Computed values

compound	system	functional	remark	result
isolated system of one neutral krypton atom and one neutral rubidium atom	lowest electronic state found, interaction energy divided by the bare nuclear Coulomb repulsion	scalar-relativistic r2SCAN	not checked against measurements	ratio of the interatomic potential to the unscreened nuclear Coulomb repulsion at 1.3 Å 0.00466; ratio of the interatomic potential to the unscreened nuclear Coulomb repulsion at 1.4 Å 0.00368; ratio of the interatomic potential to the unscreened nuclear Coulomb repulsion at 1.5 Å 0.00291; ratio of the interatomic potential to the unscreened nuclear Coulomb repulsion at 1.6 Å 0.00228; ratio of the interatomic potential to the unscreened nuclear Coulomb repulsion at 1.8 Å 0.00139; ratio of the interatomic potential to the unscreened nuclear Coulomb repulsion at 2 Å 0.000830
an isolated pair of neutral Na and Re atoms	lowest electronic state found, the interaction energy over the bare nuclei's repulsion	scalar-relativistic r2SCAN	not checked against measurements; lacks spin-orbit coupling, which matters here	ratio of the interatomic potential to the unscreened nuclear Coulomb repulsion at 0.9 Å 0.0113; ratio of the interatomic potential to the unscreened nuclear Coulomb repulsion at 1 Å 0.00812; ratio of the interatomic potential to the unscreened nuclear Coulomb repulsion at 1.1 Å 0.00584; ratio of the interatomic potential to the unscreened nuclear Coulomb repulsion at 1.2 Å 0.00422; ratio of the interatomic potential to the unscreened nuclear Coulomb repulsion at 1.3 Å 0.00305; ratio of the interatomic potential to the unscreened nuclear Coulomb repulsion at 1.4 Å 0.00221
isolated system of one neutral fluorine atom and one neutral cesium atom	lowest electronic state found, interaction energy divided by the bare nuclear Coulomb repulsion	scalar-relativistic r2SCAN	not checked against measurements	ratio of the interatomic potential to the unscreened nuclear Coulomb repulsion at 0.5 Å 0.0672; ratio of the interatomic potential to the unscreened nuclear Coulomb repulsion at 0.6 Å 0.0465; ratio of the interatomic potential to the unscreened nuclear Coulomb repulsion at 0.7 Å 0.0335; ratio of the interatomic potential to the unscreened nuclear Coulomb repulsion at 0.8 Å 0.0238; ratio of the interatomic potential to the unscreened nuclear Coulomb repulsion at 0.9 Å 0.0163; ratio of the interatomic potential to the unscreened nuclear Coulomb repulsion at 1 Å 0.0108
isolated system of one neutral technetium atom and one neutral hafnium atom	lowest electronic state found, interaction energy divided by the bare nuclear Coulomb repulsion	scalar-relativistic r2SCAN	not checked against measurements; r2SCAN's free Tc atom has a configuration that isn't the lowest in CCSD(T); lacks spin-orbit coupling, which matters here	ratio of the interatomic potential to the unscreened nuclear Coulomb repulsion at 1.8 Å -8.86e-05; ratio of the interatomic potential to the unscreened nuclear Coulomb repulsion at 2 Å -0.000183
an isolated pair of neutral Co and Cu atoms	lowest electronic state found, the interaction energy over the bare nuclei's repulsion	scalar-relativistic r2SCAN	not checked against measurements; r2SCAN's free Co atom has a configuration that isn't the lowest in CCSD(T)	ratio of the interatomic potential to the unscreened nuclear Coulomb repulsion at 0.9 Å 0.0104; ratio of the interatomic potential to the unscreened nuclear Coulomb repulsion at 1 Å 0.00695; ratio of the interatomic potential to the unscreened nuclear Coulomb repulsion at 1.1 Å 0.00460; ratio of the interatomic potential to the unscreened nuclear Coulomb repulsion at 1.2 Å 0.00304; ratio of the interatomic potential to the unscreened nuclear Coulomb repulsion at 1.3 Å 0.00201; ratio of the interatomic potential to the unscreened nuclear Coulomb repulsion at 1.4 Å 0.00127
isolated system of one neutral sulfur atom and one neutral vanadium atom	lowest electronic state found, interaction energy divided by the bare nuclear Coulomb repulsion	scalar-relativistic r2SCAN	not checked against measurements; r2SCAN's free V atom has a configuration that isn't the lowest in CCSD(T)	ratio of the interatomic potential to the unscreened nuclear Coulomb repulsion at 0.8 Å 0.0271; ratio of the interatomic potential to the unscreened nuclear Coulomb repulsion at 0.9 Å 0.0183; ratio of the interatomic potential to the unscreened nuclear Coulomb repulsion at 1 Å 0.0124; ratio of the interatomic potential to the unscreened nuclear Coulomb repulsion at 1.1 Å 0.00863; ratio of the interatomic potential to the unscreened nuclear Coulomb repulsion at 1.2 Å 0.00595; ratio of the interatomic potential to the unscreened nuclear Coulomb repulsion at 1.3 Å 0.00382
an isolated pair of neutral C and Si atoms	lowest electronic state found, the interaction energy over the bare nuclei's repulsion	scalar-relativistic r2SCAN	not checked against measurements	ratio of the interatomic potential to the unscreened nuclear Coulomb repulsion at 0.7 Å 0.0497; ratio of the interatomic potential to the unscreened nuclear Coulomb repulsion at 0.8 Å 0.0363; ratio of the interatomic potential to the unscreened nuclear Coulomb repulsion at 0.9 Å 0.0259; ratio of the interatomic potential to the unscreened nuclear Coulomb repulsion at 1 Å 0.0172; ratio of the interatomic potential to the unscreened nuclear Coulomb repulsion at 1.1 Å 0.0101; ratio of the interatomic potential to the unscreened nuclear Coulomb repulsion at 1.2 Å 0.00455
isolated system of one neutral neon atom and one neutral rubidium atom	lowest electronic state found, interaction energy divided by the bare nuclear Coulomb repulsion	scalar-relativistic r2SCAN	not checked against measurements	ratio of the interatomic potential to the unscreened nuclear Coulomb repulsion at 0.5 Å 0.0734; ratio of the interatomic potential to the unscreened nuclear Coulomb repulsion at 0.6 Å 0.0518; ratio of the interatomic potential to the unscreened nuclear Coulomb repulsion at 0.7 Å 0.0357; ratio of the interatomic potential to the unscreened nuclear Coulomb repulsion at 0.8 Å 0.0245; ratio of the interatomic potential to the unscreened nuclear Coulomb repulsion at 0.9 Å 0.0173; ratio of the interatomic potential to the unscreened nuclear Coulomb repulsion at 1 Å 0.0127